Calculated properties

The initial uptake of RuO4 after the inhibitor 1-hexyne (100 Pa; a full layer wherever it stays) on Cu(111) (bare) versus SiOCH, represented by methylated amorphous SiO₂ with 2.8 Si–CH₃ and 1.4 OH per nm² (under 10 Pa of precursor) was studied in transition-state theory on r2SCAN+rVV10 (no better than guessing on published processes) (remark: this method missed its lab check on sticking probabilities; first steps on ideal surfaces, not a film's selectivity; one patch of a glass that a learned potential made; the slab may have a lower form; this approach missed its lab check on selectivity; uptake on Cu(111) is rough; uptake on SiOCH may be too low), where its decadic logarithm of the uptake rate ratio r(Cu(111))/r(SiOCH) at 250 °C equals 7.0 and its decadic logarithm of the uptake rate ratio r(Cu(111))/r(SiOCH) at 350 °C equals 6.0.